LiB (P63/mmc): theory against experiment

Bulk modulus. In the lab it is 48 GPa. Calculations give 73 GPa with r2SCAN+rVV10, 72 GPa with DFT-r2SCAN and 71 GPa with DFT-PBE.